Calculated properties

Cr2SeS2 (C2/c) / r2SCAN / calculated Eg: 0.33 eV
SrHfTa2O8 (P2/c) / HSE06 / calculated Eg: 5.87 eV
Li4SrBi2 (R-3m) / HSE06 / calculated Eg: 0.97 eV
KInAt4 (I-42m) / DD-r²SCANH with spin-orbit coupling / calculated Eg: 2.87 eV
InAlSe3 (Cc) / HSE06 / calculated Eg: 2.18 eV
LaMnGa3 (I-4m2) / r2SCAN / calculated Eg: 0.00 eV
Hf(SO3)2 (P21/c) / HSE06 / calculated Eg: 5.48 eV
SmOBr (P4/nmm) / rev-vdW-DF2 (remark: 4f levels left out) / calculated Eg: 4.29 eV
LiFeSi (P21/m) / r2SCAN / calculated Eg: 0.00 eV
Ba7O2(O2)5 (I4mm) / HSE06 / calculated Eg: 2.15 eV
GeH4 (I41/a) / r²SCAN+D4 / calculated Eg: 6.44 eV
LuOF (P4/nmm) / PBE / calculated Eg: 4.52 eV
RbCaBi (P4/nmm), start: r²SCAN / GW (G0W0@r²SCAN) / calculated Eg: 1.94 eV
MgCuAs (P4/nmm) / r2SCAN / calculated Eg: 0.00 eV
NaZn(CO3)(OH) (Pc) / DD-r²SCANH with spin-orbit coupling / calculated Eg: 8.17 eV
Ba3Sn3O8(OH)2 (Pm) / r²SCAN+rVV10 / calculated Eg: 1.02 eV
Na3TaS4 (P-421c) / r²SCAN+rVV10 / calculated Eg: 2.53 eV
HgWTe2 (P-6m2) / HSE06 / calculated Eg: 1.51 eV
CsBaCuC4 (R3m) / HSE06 / calculated Eg: 4.18 eV
LuHfNbO6 (Pc) / HSE06 / calculated Eg: 4.87 eV
BaSrHg2O4 (R-3m) / HSEsol / calculated Eg: 4.01 eV
Rb2AgSe2 (I4/mmm) / HSE06 / calculated Eg: 1.61 eV
VCr2Si6 (I4/mmm) / PBE / calculated Eg: 0.00 eV
Na2CO3 (P-62m) / HSE06 / calculated Eg: 6.25 eV
Sr2Mn2RhSb4 (P4mm) / r2SCAN / calculated Eg: 0.00 eV
Na5GdO4 (Pmmn) / r2SCAN / calculated Eg: 2.75 eV
MgAlSiN3 (Cc) / DD-r²SCANH / calculated Eg: 6.57 eV
Cu2Cr3SbSe8 (R-3m) / r2SCAN / calculated Eg: 0.00 eV
Ge3B4O8S4 (P1) / PBE / calculated Eg: 2.98 eV
LaTa2O6 (C2/c) / r2SCAN / calculated Eg: 0.00 eV
Ti2Cu (I4/mmm) / PBE / calculated Eg: 0.00 eV
RbGaBr3 (Fm-3m) / rev-vdW-DF2 / calculated Eg: 0.38 eV